TiRu4Si3 (space group I41/amd); r2SCAN; magnetic moment: 0.00 μB per atom
Tl2Si2O5 (space group Pbcn); HSEsol; magnetic moment: 0.00 μB per atom
Cu3GeO4 (space group P2/m); r2SCANh (remark: the magnetic order is undecided); magnetic moment: 0.00 μB per atom
CdKCsSiTe4 (space group C2/c); HSE06; magnetic moment: 0.00 μB per atom
Ta2Ti2O9 (space group Pmmn); r2SCAN; magnetic moment: 0.00 μB per atom
Ta2O3Br3 (space group Pmmm); HSE06; magnetic moment: 0.00 μB per atom
Y2Au6Cd (space group I4/mmm); r2SCAN; magnetic moment: 0.00 μB per atom
CuMgAs (space group I-4c2); r2SCAN; magnetic moment: 0.00 μB per atom